First-principles data

Task: estimate the HISS result for the (0 1 0) surface plane of SrHOBr (C2/m) (t<sub>film</sub> = 6.4 Å) (remark: doubtful: it includes the strain energy of another functional's geometry).
Answer: surface energy γ 0.42 J/m²

Q: What does HSE03 give for the (1 0 0) surface plane of Mg<sub>2</sub>Cd<sub>3</sub>Te<sub>5</sub> (C2) (t<sub>film</sub> = 20.4 Å)?
A: The electron affinity (EA) is 4.12 eV.